| Crystal | Space group | System | Method | Remark | Result |
|---|---|---|---|---|---|
| InSbSe2 | C2/m | - | r2SCAN meta-GGA | - | formation energy -0.44 eV per atom |
| Hf4IrRhCo2 | Amm2 | - | HSE06 hybrid DFT | doubtful: it includes the strain energy of another functional's geometry | formation energy -0.60 eV per atom |
| Hf2ScN | P63/mmc | +3% biaxial strain in the (10-10) plane | mBEEF | - | density of states within about 0.2 eV of the Fermi level 0.879 states/eV per atom |
| InGaSb2 | P-4m2 | - | PET-OMat-S (machine-learned potential) | - | volume 26.5 Å³ per atom |
| tin(IV) sulfide (SnS2) | - | 2D sheet, biaxially strained in plane by +1% | SCAN | - | energy relative to the unstrained cell 2.260 meV/atom; mean in-plane stress, positive in tension 0.971 N/m |
| CoIn2 | Fddd | -1.5% uniaxial strain along [001] | AM05 | - | density of states within about 0.4 eV of the Fermi level 0.938 states/eV per atom |
| Ta2NbW8 | C2/m | at p = 6 GPa | r2SCAN meta-GGA | - | lattice constant a 16.23 Å; lattice constant b 3.174 Å; lattice constant c 7.126 Å; density 18.07 g/cm³; mean distance to the nearest neighbour 2.738 Å |
| In3B2P5 | P4/mmm | - | PET-OMat-S (machine-learned potential) | without LO-TO splitting | highest zone-center phonon 428 cm⁻¹ |